formula, space group, method, formation energy [eV per atom]
Ag2MgF4, I4/mmm, r2SCAN, -2.26